First-principles data

[DFT-PBEsol] Sn5Se5S in C2/m: volume = 26.2 Å³/atom
[DFT-PBEsol] Sc4N2Se3 in C2/m: Debye characteristic temperature from elastic data = 409.8 K
[DFT-PBEsol] MgCd₄Se₅(100) surface in I4̄, 19.1 Å thick film: ionization potential (IP) = 5.60 eV
[DFT-PBEsol] CaCu₄As₂ in R3̄m: electronic DOS in a window of about ±0.4 eV centered on the Fermi energy = 0.228 states/eV per atom
[DFT-PBEsol] Fr₂Na₃I₅ in C2/m: lowest q = 0 optical phonon frequency ν_opt (minus sign if imaginary) = 28.35 1/cm
[PET-MAD-S 1.6 (machine-learned potential)] Ti₄CdCu in Cmmm: volume = 16.7 Å³/atom
[PET-MAD-S 1.6 (machine-learned potential)] ScSbTe in I4/mmm, Br at the Te position, 1 in every 10 substituted: substitutional energy = -0.73 eV
[MACE-MPA-0 (machine-learned potential)] Mg₂HfO₄ in I4₁/amd, neutral antisite Mg on the Hf sublattice, 28-atom supercell, elemental reference states: formation enthalpy = 5.07 eV
[MACE-MPA-0 (machine-learned potential)] Mg₄La₂PtPd in Amm2, Ba at the La position (next to 10 Mg and 3 Pd), 1 in every 6 substituted: substitutional energy = 0.69 eV
[MS0] Hf₆RhSn₂ in P6̄2m, neutral antisite Hf on the Sn sublattice, 27-atom supercell, elemental reference states (remark: doubtful: it includes the strain energy of another functional's geometry): formation enthalpy = 1.52 eV
[DFT-r2SCAN] AuCoO₂(112̄0) surface in R3̄m, 12.9 Å thick film: work function Φ = 4.93 eV
[DFT-PBEsol] La₂Sc₃ in R3̄m (remark: without LO-TO splitting): ω_max(Γ) = 193 1/cm